Calculated properties

scalar-relativistic CCSD(T) predicts that an isolated neutral Se–Sr atom pair (energy: CM frame, scattering: classical, potential: repulsive part, state: lowest found) (remark: not checked against measurements; less sure, as one determinant describes the pair poorly) has a diffusion cross section at 100 eV of 4.78 Å², a diffusion cross section at 300 eV of 2.86 Å², a diffusion cross section at 1000 eV of 1.49 Å² and a diffusion cross section at 3000 eV of 0.785 Å².
scalar-relativistic MP2 gives an isolated neutral Ti–Se atom pair (energy: CM frame, scattering: classical, potential: repulsive part, state: lowest found) (remark: not checked against measurements; less sure, as one determinant describes the pair poorly) a diffusion cross section at 100 eV of 3.89 Å², a diffusion cross section at 300 eV of 2.36 Å², a diffusion cross section at 1000 eV of 1.17 Å² and a diffusion cross section at 3000 eV of 0.585 Å².
scalar-relativistic LDA predicts that an isolated neutral Ir–Hg atom pair (energy: CM frame, scattering: classical, potential: repulsive part, state: lowest found) (remark: not checked against measurements) has a diffusion cross section at 100 eV of 5.79 Å², a diffusion cross section at 300 eV of 3.86 Å², a diffusion cross section at 1000 eV of 2.30 Å² and a diffusion cross section at 3000 eV of 1.35 Å².
scalar-relativistic MP2 gives an isolated neutral N–Pb atom pair (energy: CM frame, scattering: classical, potential: repulsive part, state: lowest found) (remark: not checked against measurements) a diffusion cross section at 100 eV of 3.18 Å², a diffusion cross section at 300 eV of 1.90 Å², a diffusion cross section at 1000 eV of 0.961 Å² and a diffusion cross section at 3000 eV of 0.454 Å².
scalar-relativistic PBE0 predicts that an isolated neutral B–Ba atom pair (energy: CM frame, scattering: classical, potential: repulsive part, state: lowest found) (remark: not checked against measurements) has a diffusion cross section at 100 eV of 3.01 Å², a diffusion cross section at 300 eV of 1.62 Å², a diffusion cross section at 1000 eV of 0.736 Å² and a diffusion cross section at 3000 eV of 0.309 Å².
scalar-relativistic r2SCAN predicts that an isolated neutral Se–Os atom pair (energy: CM frame, scattering: classical, potential: repulsive part, state: lowest found) (remark: not checked against measurements) has a diffusion cross section at 100 eV of 4.71 Å², a diffusion cross section at 300 eV of 3.11 Å², a diffusion cross section at 1000 eV of 1.76 Å² and a diffusion cross section at 3000 eV of 0.982 Å².
scalar-relativistic PBE0 gives an isolated pair of neutral Cr and Lu atoms (lowest electronic state found, classical scattering by the repulsive part of the potential, by centre-of-mass energy) (remark: not checked against measurements) a diffusion cross section at 100 eV of 3.87 Å², a diffusion cross section at 300 eV of 2.52 Å², a diffusion cross section at 1000 eV of 1.46 Å² and a diffusion cross section at 3000 eV of 0.798 Å².
scalar-relativistic ωB97M-V predicts that an isolated neutral Cl–Ni atom pair (energy: CM frame, scattering: classical, potential: repulsive part, state: lowest found) (remark: not checked against measurements) has a diffusion cross section at 100 eV of 2.92 Å², a diffusion cross section at 300 eV of 1.77 Å², a diffusion cross section at 1000 eV of 0.947 Å² and a diffusion cross section at 3000 eV of 0.449 Å².
scalar-relativistic Hartree-Fock gives an isolated neutral Sr–Lu atom pair (energy: CM frame, scattering: classical, potential: repulsive part, state: lowest found) (remark: not checked against measurements) a diffusion cross section at 100 eV of 5.30 Å², a diffusion cross section at 300 eV of 3.26 Å², a diffusion cross section at 1000 eV of 1.80 Å² and a diffusion cross section at 3000 eV of 1.00 Å².
scalar-relativistic PBE0 predicts that an isolated pair of neutral K and Rh atoms (lowest electronic state found, classical scattering by the repulsive part of the potential, by centre-of-mass energy) (remark: not checked against measurements) has a diffusion cross section at 100 eV of 3.81 Å², a diffusion cross section at 300 eV of 2.39 Å², a diffusion cross section at 1000 eV of 1.31 Å² and a diffusion cross section at 3000 eV of 0.647 Å².
scalar-relativistic LDA predicts that an isolated neutral S–Cu atom pair (energy: CM frame, scattering: classical, potential: repulsive part, state: lowest found) (remark: not checked against measurements) has a diffusion cross section at 100 eV of 2.88 Å², a diffusion cross section at 300 eV of 1.76 Å², a diffusion cross section at 1000 eV of 0.934 Å² and a diffusion cross section at 3000 eV of 0.441 Å².
scalar-relativistic LDA gives an isolated pair of neutral Si and Ba atoms (lowest electronic state found, classical scattering by the repulsive part of the potential, by centre-of-mass energy) (remark: not checked against measurements) a diffusion cross section at 100 eV of 4.60 Å², a diffusion cross section at 300 eV of 2.62 Å², a diffusion cross section at 1000 eV of 1.28 Å² and a diffusion cross section at 3000 eV of 0.606 Å².